intermetallic PtAl2 [Fm-3m, #225] (fluorite-type, (001)[110] shear at a fixed pressure of 8 GPa, other stresses relaxed, stresses and strains counted from the 8 GPa hydrostatic state) was studied in r2SCAN (remark: past the first instability in r2SCAN), where its d(Al–Al) (most elongated Al–Al bond, shear strain γ = 30.5%) equals 3.539 Å, its d(Al–Al) (most elongated Al–Al bond, shear strain γ = 31.5%) equals 3.569 Å and its d(Al–Al) (most elongated Al–Al bond, shear strain γ = 32.4%) equals 3.615 Å.